Computed values

NaCaP (sodium calcium phosphide) (space group F-43m), (110)-oriented surface, 4.7 Å slab / HSE06 / surface energy: 0.57 J/m²
Cu2S3Si (space group Cmc21), (100)-oriented surface, 5.4 Å slab / HSE06 / calculated band gap: 2.72 eV [measured: bulk Cu2S3Si (phase not stated): band gap = 2.56 eV]
Ba2OS5 (space group C2) / r2SCAN (remark: doubtful: it relaxed to a cell whose proportions differ from the given one's by over 8%) / volume: 27.9 Å³ per atom
Zr6CoGa2 intermetallic (space group P-62m) / HSE06 / density of states within about 0.4 eV of the Fermi level: 0.831 states/eV per atom